ωB97X-D3(BJ) gives the gas-phase oxidative addition RhCl(CO)2 + SiHCl3 → RhH(SiCl3)Cl(CO)2 a Hirshfeld atomic charge q(Rh) in the product of 0.19 e.